## famatinite Cu₃SbS₄(111)
DFT (r2SCAN) results
E_surf: 0.34 J/m2

## CaSm₂FeS₅(001) (I4/mcm)
DFT (r2SCAN) results
remark: perhaps lowered by a distortion
E_surf: 0.58 J/m2

## SrMg₃O₄(100) (Pm3̄m)
DFT (r2SCAN) results
remark: perhaps lowered by a distortion
E_surf: 0.26 J/m2

## Ag₂MgSiS₄(101̄) (Pc)
r2SCAN+rVV10 results
E_surf: 0.60 J/m2

## strontium pyrophosphate(012) (Pnma)
r2SCAN+rVV10 results
E_surf: 0.86 J/m2

## Sr₂SiTe₂Se₂(112̄) (P2₁/m)
DFT (r2SCAN) results
E_surf: 0.32 J/m2

## β-tantalum(100) (P4₂/mnm)
DFT (r2SCAN) results
E_surf: 2.85 J/m2
observed: Ta (bcc, Im-3m): mean surface energy 2.8 J/m²

## dimolybdenum nitride(100) (I4₁/amd)
r2SCAN+rVV10 results
E_surf: 2.37 J/m2